DFT results

Ti2Ir2Co2ZnGa (space group P-4m2) was studied in r2SCAN+rVV10, where its total magnetic moment per atom equals 0.1 μB/atom.
Within vdW-DF2, Mn2CoSi (space group F-43m) (remark: doubtful) is found to have a total magnetic moment per atom of 0.7 μB/atom.
Within DFT (r2SCAN), MoMnAs (space group P4/nmm) is found to have a total magnetic moment per atom of 0.0 μB/atom.
Co2NiCu3 (space group P3m1) was studied in TPSS, where its total magnetic moment per atom equals 0.6 μB/atom.